First-principles data

We ran PBE+U on CdHgZnS₃ (cadmium mercury zinc sulfide) (space group P3m1) (-3.6% biaxial strain in the (0001) plane, other dimensions held) and found that its calculated lowest direct band-gap energy E_dir is 0.604 eV.
When CuScOSe (space group Pmm2) (on the lattice of ScCuOTe) is calculated with PBE0, the calculated lowest direct band-gap energy E_dir is 2.078 eV.